Computed values

anatase titanium dioxide in I41/amd, No. 141 | DFT-r2SCAN | computed smallest direct gap: 2.877 eV; vs observed: smallest direct gap 3.5 eV (anatase)